compound & symmetry & case & functional & remark & result & experimental value \\
\hline
IrWO$_{5}$ & Amm2, #38 & neutral missing oxygen atom (VO) (next to 2 Ir and 1 W), cell size N$_{atoms}$ = 28 & PBE & - & density of states within about 0.4 eV of the Fermi energy 0.306 states/eV per atom & - \\
zinc-blende MnN & F$\bar{4}$3m, #216 & oxygen incorporated on the nitrogen sublattice (ON), substituted fraction x = 1/16 & PBEsol & - & density of states within about 0.4 eV of the Fermi energy 0.936 states/eV per atom; near-E$_{F}$ spin polarization -42.57 %; total magnetization of the cell 16.63 μ_B; maximum site-projected spin moment 1.880 μ_B & - \\
Ga6TeSe3S2 & Cm & sheet, 3 layers & LDA & doubtful & valence band maximum below the vacuum level 5.71 eV & - \\
Al$_{4}$Hf$_{2}$C$_{5}$ & R$\bar{3}$m, #166 & - & LDA & - & density of states within about 0.4 eV of the Fermi energy 0.149 states/eV per atom & - \\
molysite (FeCl$_{3}$) & R$\bar{3}$, #148 & - & rev-vdW-DF2 & not the ground state & total magnetic moment per atom 1.25 μ_B/atom & - \\
phenacite-type Ge$_{3}$N$_{4}$ & - & (0001) facet, 4.6 Å thick film & SCAN & doubtful: it includes the strain energy of another functional's geometry & E$_{surf}$ 2.35 J m-2 & - \\
Li$_{8}$Se$_{3}$SO$_{16}$ & P1, #1 & - & SevenNet-0 (machine-learned potential) & - & compression modulus 35 GPa & - \\
NiCuAl$_{2}$ & P4/mmm, #123 & neutral missing aluminum atom (VAl), cell size N$_{atoms}$ = 32 & PBE & - & mean outward NN displacement Δr around the defect -0.038 Å; largest host-atom relaxation distance 0.160 Å & - \\
Ta$_{2}$O$_{5}$ & Pbam, #55 & hafnium incorporated on the tantalum sublattice (HfTa), substituted fraction x = 1/8 & PBEsol & doubtful: the moment doesn't fit the electron count, so bands are partly filled on this k-mesh & total magnetization of the cell 0.580 μ_B; maximum site-projected spin moment 0.113 μ_B & - \\
Nb$_{3}$WC$_{4}$ & Pm$\bar{3}$m, #221 & neutral missing carbon atom (VC) (next to 6 Nb), 32-atom supercell, referenced to the pure elements & SevenNet-l3i5 (machine-learned potential) & - & defect formation enthalpy ΔH$_{f}$ -0.20 eV & - \\
CsCl & - & (001) thin film, t ≈ 14 Å, outermost Cs atoms replaced with Ag & HSE06 & - & calculated smallest valence-to-conduction band gap at the same k-point 3.764 eV & - \\
GeCSi$_{10}$ & P1, #1 & neutral missing silicon atom (VSi) (site 9 of 10), cell size N$_{atoms}$ = 36 & PBE & - & mean outward NN displacement Δr around the defect -0.279 Å; largest host-atom relaxation distance 0.575 Å & - \\
ordered GaP$_{0.8}$Sb$_{0.2}$ & Imm2, #44 & (100) facet, 6.0 Å thick film & HSE06@PBE & - & E$_{vac}$ − E$_{CBM}$ 4.63 eV & - \\
CrB-type NiB & - & (001) facet, 8.9 Å thick film & r²SCAN & - & calculated E$_{gap}$ 0.00 eV & bulk NiB (Cmcm): band gap 0 eV (metallic, no gap) \\
In$_{2}$Ga$_{3}$AlN$_{6}$ & P3m1, #156 & lead incorporated on the indium sublattice (PbIn) (site 2 of 2), substituted fraction x = 1/8 & PBEsol & doubtful & substitution energy 2.18 eV & - \\
ordered MgI$_{0.25}$Br$_{1.75}$ & - & 2D sheet & HSE06@PBE & - & valence band maximum below the vacuum level 7.44 eV & - \\